Calculations on ScMg$_3$Zn$_4$ [P4/mmm] with r²SCAN yield a bulk elastic modulus of 64 GPa.
Calculations on the YNiGe$_2$(001) surface [Cmcm] (spin-restricted) with r²SCAN yield a work function Φ of 4.11 eV.
With r²SCAN, we obtain for BaMn$_2$Ru$_4$O$_{11}$ [C2/c] a ρ$_{calc}$ of 6.78 g/cm³, an energy relative to competing phases of 24 meV per atom, an atomization energy per atom of 5.25 eV atom⁻¹ and a density of states at the Fermi level of 0.29 per eV per atom.
With r2SCAN+rVV10, we obtain for Zr$_6$Ru$_7$Al$_{16}$ [Fm$\bar{3}$m] a ρ$_{calc}$ of 6.07 g/cm³, an energy relative to competing phases of 26 meV per atom, an atomization energy per atom of 5.61 eV atom⁻¹ and a density of states at the Fermi level of 0.53 per eV per atom.